Task: estimate the r²SCAN result for ScNi3Ga2 (P63/mmc) (-3% uniaxial strain along [0001]).
Answer: near-Fermi-level density of states (DOS, window half-width ≈ 0.4 eV) 0.461 states/eV per atom, strain energy E<sub>s</sub> 6.438 meV per atom and uniaxial stress σ (positive in tension) -5.379 GPa

Task: estimate the GGA-PBEsol result for Nb2Co2GeSi (Pmc21) (at 12 GPa).
Answer: near-Fermi-level density of states (DOS, window half-width ≈ 0.4 eV) 0.529 states/eV per atom

Q: What does GGA-PBEsol give for HfZr2CrN4 (C2)?
A: The near-Fermi-level density of states (DOS, window half-width ≈ 0.4 eV) is 0.386 states/eV per atom, the spin polarisation of the electronic states near the Fermi level is 10.19 % and the maximum atom-resolved spin moment is 2.278 Bohr magnetons.

Task: estimate the r2SCAN+D3(BJ) result for C10H12Cl2AgN4O2 (P-1) (at 6 GPa) (remark: doubtful: the average over energy may be far from the value at the Fermi level itself, and can even change the other way).
Answer: near-Fermi-level density of states (DOS, window half-width ≈ 0.4 eV) 0.086 states/eV per atom

Task: estimate the r²SCAN result for orthorhombic V<sub>6</sub>Cr<sub>2</sub>Mo<sub>3</sub>In (No. 71).
Answer: near-Fermi-level density of states (DOS, window half-width ≈ 0.4 eV) 0.777 states/eV per atom

Task: estimate the optB88-vdW result for hexagonal Nb<sub>3</sub>TiSi<sub>2</sub>Sn<sub>2</sub> (No. 187).
Answer: near-Fermi-level density of states (DOS, window half-width ≈ 0.4 eV) 0.539 states/eV per atom

Task: estimate the r²SCAN result for W6Ni7 (R-3m) (+0.5% biaxial strain in the (0001) plane).
Answer: near-Fermi-level density of states (DOS, window half-width ≈ 0.4 eV) 1.036 states/eV per atom, strain energy E<sub>s</sub> 1.112 meV per atom and avg. in-plane stress (+ = tension) 2.803 GPa

Q: What does r2SCAN+SOC give for Sc5GeSeS4 (C2/m) (+3.6% biaxial strain in the (010) plane)?
A: The near-Fermi-level density of states (DOS, window half-width ≈ 0.4 eV) is 0.247 states/eV per atom.

Q: What does SCAN give for orthorhombic ZrTiSi<sub>2</sub> (No. 25) (under 3 GPa)?
A: The near-Fermi-level density of states (DOS, window half-width ≈ 0.4 eV) is 0.499 states/eV per atom.

Q: What does MS-PBEl give for orthorhombic Mn<sub>3</sub>Al<sub>5</sub> (No. 65)?
A: The near-Fermi-level density of states (DOS, window half-width ≈ 0.4 eV) is 0.417 states/eV per atom and the maximum atom-resolved spin moment is 2.792 Bohr magnetons.

Q: What does HSE give for YScZnIn (P-43m)?
A: The near-Fermi-level density of states (DOS, window half-width ≈ 0.4 eV) is 0.484 states/eV per atom.

Task: estimate the HSE result for triclinic Sr<sub>3</sub>Au<sub>2</sub>Sn<sub>3</sub>Pb (No. 1) (Cm site ordering, fraction of unlike pairs = 33%).
Answer: near-Fermi-level density of states (DOS, window half-width ≈ 0.4 eV) 0.335 states/eV per atom

Task: estimate the BLYP result for La9Fe2Sn3 (P-3m1).
Answer: near-Fermi-level density of states (DOS, window half-width ≈ 0.4 eV) 0.796 states/eV per atom

Q: What does WC give for MoWSi4 (P4/nmm) (+2% biaxial strain in the (001) plane)?
A: The near-Fermi-level density of states (DOS, window half-width ≈ 0.4 eV) is 0.116 states/eV per atom.

Q: What does r2SCAN+SOC give for rhombohedral Sn<sub>3</sub>Cu<sub>2</sub>AgS<sub>8</sub> (No. 166)?
A: The near-Fermi-level density of states (DOS, window half-width ≈ 0.4 eV) is 0.329 states/eV per atom.

Q: What does GGA-PBEsol give for orthorhombic Ta<sub>3</sub>O<sub>8</sub> (No. 51) (+1.5% [010] uniaxial strain, lateral dimensions fixed)?
A: The near-Fermi-level density of states (DOS, window half-width ≈ 0.4 eV) is 0.439 states/eV per atom, the strain energy E<sub>s</sub> is 5.680 meV per atom and the uniaxial stress σ (positive in tension) is 8.808 GPa.

Q: What does GGA-PBEsol give for hexagonal W<sub>2</sub>Mn<sub>3</sub>Au (No. 194)?
A: The near-Fermi-level density of states (DOS, window half-width ≈ 0.4 eV) is 1.192 states/eV per atom, the spin polarisation of the electronic states near the Fermi level is 25.26 %, the polycrystalline shear modulus in the Voigt-Reuss-Hill approximation is 73.28 GPa, the VRH Young's modulus is 203.0 GPa, the c<sub>11</sub> is 385.5 GPa and the c<sub>12</sub> is 286.6 GPa.

Q: What does vdW-DF-cx give for orthorhombic TiCr<sub>2</sub>NbO<sub>8</sub> (No. 21) (under 1.5 GPa)?
A: The near-Fermi-level density of states (DOS, window half-width ≈ 0.4 eV) is 0.284 states/eV per atom, the spin polarisation of the electronic states near the Fermi level is 98.66 % and the maximum atom-resolved spin moment is 2.337 Bohr magnetons.

Q: What does GGA-PBEsol give for orthorhombic Hf<sub>2</sub>TiVO<sub>8</sub> (No. 25) (ε_[010] = -1.6%, uniaxial)?
A: The near-Fermi-level density of states (DOS, window half-width ≈ 0.4 eV) is 0.245 states/eV per atom, the spin polarisation of the electronic states near the Fermi level is 85.23 %, the maximum atom-resolved spin moment is 0.934 Bohr magnetons, the strain energy E<sub>s</sub> is 2.536 meV per atom and the uniaxial stress σ (positive in tension) is -3.902 GPa.

Task: estimate the AM05 result for rhombohedral Ag<sub>8</sub>In<sub>3</sub>Bi (No. 160) (remark: doubtful: the k-mesh, or the interpolation on it, may be too coarse).
Answer: near-Fermi-level density of states (DOS, window half-width ≈ 0.4 eV) 0.300 states/eV per atom

Task: estimate the HSE result for MnRu5Co6 (Cmmm).
Answer: near-Fermi-level density of states (DOS, window half-width ≈ 0.4 eV) 0.526 states/eV per atom, spin polarisation of the electronic states near the Fermi level 10.64 % and maximum atom-resolved spin moment 3.701 Bohr magnetons

Task: estimate the HSE result for NbMoTi4Si2C8 (Pm).
Answer: near-Fermi-level density of states (DOS, window half-width ≈ 0.4 eV) 0.199 states/eV per atom

Task: estimate the rev-vdW-DF2 result for rhombohedral Sn<sub>5</sub>Te<sub>6</sub> (No. 166).
Answer: near-Fermi-level density of states (DOS, window half-width ≈ 0.4 eV) 0.482 states/eV per atom

Task: estimate the GGA-PBEsol result for hexagonal Nb<sub>4</sub>TiC<sub>3</sub> (No. 194).
Answer: near-Fermi-level density of states (DOS, window half-width ≈ 0.4 eV) 0.667 states/eV per atom